DFT results

1. the aqueous cleavage of the Si-O bond of Si(OSiH3)2(CH3)-OSiH3 (a cluster model of a low-k organosilicate) by OH⁻, 3 further explicit waters, etchant at 1 mol/L, associative path: ωB97M-V/SMD//B3LYP-D4 (remark: this method missed its lab check) electronic energy of the pre-reaction complex with respect to the separated reactants -30.9 kJ/mol, relative electronic energy of TS1 (Si–O bond forming, separated reactants = 0) -21.8 kJ/mol, electronic energy of the adduct intermediate relative to the separated reactants -63.2 kJ/mol, second-step (Si–O bond scission) transition-state electronic energy relative to the reactants at infinite separation -50.0 kJ/mol, ΔE$_{elec}$ of the product complex vs. separated reactants -73.7 kJ/mol
2. the aqueous cleavage of the Si-O bond of Si(OH)3-OSiH3 (a cluster model of SiO2) by water (helped by HF), 3 further explicit waters, etchant at 1 mol/L, associative path: ωB97M-V/SMD//B3LYP-D4 (remark: this method missed its lab check) electronic energy of the pre-reaction complex with respect to the separated reactants -48.5 kJ/mol, relative electronic energy of TS1 (Si–O bond forming, separated reactants = 0) -8.1 kJ/mol, electronic energy ΔE of the first intermediate (an adduct) with the separated reactants as zero -14.7 kJ/mol, electronic energy of the hydrogen-transfer transition state (TS2) referenced to the infinitely separated reactants 11.4 kJ/mol, ΔE$_{elec}$ of INT2 (adduct) vs. separated reactants 3.7 kJ/mol, electronic energy of the third transition state (hydrogen transfer) with respect to the separated reactants 12.8 kJ/mol
3. aqueous cleavage of the Si-O bond of SiF2-O in the ring SiF2O(SiH2O)4 (a cluster model of SiO2) by acid hydrolysis with H3O⁺, 3 further explicit waters, etchant at 1 mol/L, associative path: ωB97M-V/SMD//B3LYP-D4 (remark: this method missed its lab check; probably too high, as the hydronium must stay beside the bond) electronic energy of the pre-reaction complex with respect to the separated reactants -30.3 kJ/mol, relative electronic energy of TS1 (Si–O bond forming, separated reactants = 0) -11.7 kJ/mol, electronic energy ΔE of the first intermediate (an adduct) with the separated reactants as zero -25.8 kJ/mol, electronic energy of the hydrogen-transfer transition state (TS2) referenced to the infinitely separated reactants 5.4 kJ/mol, ΔE$_{elec}$ of INT2 (adduct) vs. separated reactants 4.1 kJ/mol, electronic energy of the third transition state (hydrogen transfer) with respect to the separated reactants 12.0 kJ/mol
4. reaction in which H$_2$O$_2$ in water oxidizes the silicon–germanium bond of the SiGe model cluster SiH$_3$-GeH$_3$, 3 further explicit waters, etchant at 1 mol/L, multistep oxidation: ωB97M-V/SMD//B3LYP-D4 (remark: this method missed its lab check) electronic energy of the pre-reaction complex with respect to the separated reactants -17.5 kJ/mol, ΔE$_{elec}$ of TS1 (Si–O formation, 2 H transfers) vs. separated reactants 57.4 kJ/mol, electronic energy of the adduct intermediate relative to the separated reactants 56.4 kJ/mol, electronic energy of the second transition state relative to the separated reactants (Ge-O forms, Si-Ge breaks, O-O breaks and H transfer) 90.8 kJ/mol, ΔE$_{elec}$ of the product complex vs. separated reactants -458.5 kJ/mol
5. oxidation of the Si–H bond in Si(OH)$_2$F-H by H$_2$O$_2$ in aqueous solution, 3 further explicit waters, etchant at 1 mol/L, multistep oxidation: ωB97M-V/SMD//B3LYP-D4 (remark: this method missed its lab check) electronic energy of the pre-reaction complex with respect to the separated reactants -38.5 kJ/mol, ΔE$_{elec}$ of TS1 (Si–O formation, 2 H transfers) vs. separated reactants 19.6 kJ/mol, electronic energy of the adduct intermediate relative to the separated reactants -10.4 kJ/mol, electronic energy of the second transition state relative to the separated reactants (H-O forms, Si-H breaks, O-O breaks and 2 H transfers) 49.5 kJ/mol, ΔE$_{elec}$ of the product complex vs. separated reactants -496.8 kJ/mol
6. the aqueous cleavage of the Si-N bond of Si(OSiH3)2(NH2)-NHSiH3 (a cluster model of silicon oxynitride) by water, 3 further explicit waters, in pure water, associative path: ωB97M-V/SMD//B3LYP-D4 (remark: this method missed its lab check) electronic energy of the pre-reaction complex with respect to the separated reactants -33.1 kJ/mol, ΔE$_{elec}$ of TS1 (Si–O formation, 3 H transfers) vs. separated reactants 21.6 kJ/mol, electronic energy ΔE of the first intermediate (an adduct) with the separated reactants as zero -78.5 kJ/mol, E$_{el}$(TS2, 2 H transfers) − E$_{el}$(separated reactants) -10.2 kJ/mol, ΔE$_{elec}$ of INT2 (adduct) vs. separated reactants -37.8 kJ/mol, electronic energy of TS3 (Si-N bond cleavage) relative to the separated reactants -33.9 kJ/mol
7. HF-induced splitting of In(OH)F(H$_2$O)-OIn(OH)$_2$(H$_2$O) (In$_2$O$_3$ model cluster) at its In–O bond with H$_3$O⁺ as co-reactant under aqueous conditions, 3 further explicit waters, etchant at 1 mol/L, its parts already together, a path on which the metal first binds the new group: ωB97M-V/SMD//B3LYP-D4 (remark: this method missed its lab check; includes the metal's uptake of water; the metal may hold too few waters; forms with a further bridge, which can be much lower, were left out) electronic energy of the pre-reaction complex with respect to the separated reactants -201.7 kJ/mol, relative electronic energy of TS1 (In–F bond forming, separated reactants = 0) -188.6 kJ/mol, electronic energy change from separated reactants to the intermediate in which the metal has gained a ligand other than water and the bond is still intact -228.5 kJ/mol, second-step (In–O bond scission) transition-state electronic energy relative to the reactants at infinite separation -179.4 kJ/mol, ΔE$_{elec}$ of the product complex vs. separated reactants -185.7 kJ/mol
8. aqueous oxidation of the Si-Si bond of SiH2(OH)-Si(SiH3)(GeH3)2 (a cluster model of SiGe) by peracetic acid, 3 further explicit waters, etchant at 1 mol/L, multistep oxidation: ωB97M-V/SMD//B3LYP-D4 (remark: this method missed its lab check) electronic energy of the pre-reaction complex with respect to the separated reactants -42.3 kJ/mol, electronic energy change from the isolated reactants to the first TS (silicon–oxygen bond formation and hydrogen transfer) 14.6 kJ/mol, electronic energy of the adduct intermediate relative to the separated reactants -4.2 kJ/mol, electronic energy of the second transition state relative to the separated reactants (Si-O forms, Si-Si breaks and O-O breaks) 8.9 kJ/mol, ΔE$_{elec}$ of the product complex vs. separated reactants -556.0 kJ/mol
9. hydrolytic cleavage of the silicon–carbon bond in Si(OH)$_3$-C(SiH$_3$)$_3$ (a molecular model for SiC or SiCO) by liquid water, 3 further explicit waters, in pure water, direct path with no adduct: ωB97M-V/SMD//B3LYP-D4 (remark: this method missed its lab check) electronic energy of the pre-reaction complex with respect to the separated reactants -40.5 kJ/mol, electronic energy of the transition state relative to the separated reactants (Si-O forms, Si-C breaks and 4 H transfers) 72.7 kJ/mol, ΔE$_{elec}$ of the product complex vs. separated reactants -106.1 kJ/mol
10. aqueous-phase reaction between HF$_2$⁻ and SiH(OH)$_2$–OSiH$_3$ (hydrogen silsesquioxane cluster model) that breaks the Si–O bond, 3 further explicit waters, etchant at 1 mol/L, associative path: ωB97M-V/SMD//B3LYP-D4 (remark: this method missed its lab check) electronic energy of the pre-reaction complex with respect to the separated reactants -49.6 kJ/mol, relative electronic energy of TS1 (Si–F bond forming, separated reactants = 0) -30.3 kJ/mol, electronic energy of the adduct intermediate relative to the separated reactants -43.4 kJ/mol, ΔE(TS2, Si–O cleavage + H transfer) vs. separated reactants -35.6 kJ/mol, ΔE$_{elec}$ of the product complex vs. separated reactants -56.0 kJ/mol
11. Si–C scission (cluster: SiF$_3$-CH$_3$, model for: low-k OSG, etchant: aq. OH⁻), 4 further explicit waters, etchant at 1 mol/L, associative path: ωB97M-V/SMD//B3LYP-D4 (remark: this method missed its lab check) electronic energy of the pre-reaction complex with respect to the separated reactants -17.1 kJ/mol, electronic energy change from the isolated reactants to the first TS (silicon–oxygen bond formation and hydrogen transfer) -17.4 kJ/mol, electronic energy ΔE of the first intermediate (an adduct) with the separated reactants as zero -119.6 kJ/mol, ΔE‡_elec (separated reactants → TS2, Si–O bond formation) -73.0 kJ/mol, ΔE$_{elec}$ of INT2 (adduct) vs. separated reactants -76.8 kJ/mol, ΔE‡_elec (separated reactants → TS3, Si–C bond rupture with H transfer) 34.6 kJ/mol
12. wet chemical oxidation of the Si-Ge bond in SiGe (cluster model SiH$_3$-GeH$_3$) by HO$_2$⁻ in water, 3 further explicit waters, etchant at 1 mol/L, multistep oxidation: ωB97M-V/SMD//B3LYP-D4 (remark: this method missed its lab check) electronic energy of the pre-reaction complex with respect to the separated reactants -19.3 kJ/mol, relative electronic energy of TS1 (Si–O bond forming, separated reactants = 0) -21.3 kJ/mol, electronic energy of the adduct intermediate relative to the separated reactants -37.2 kJ/mol, electronic energy of the second transition state relative to the separated reactants (Ge-O forms, Si-Ge breaks and O-O breaks) -2.6 kJ/mol, ΔE$_{elec}$ of the product complex vs. separated reactants -476.7 kJ/mol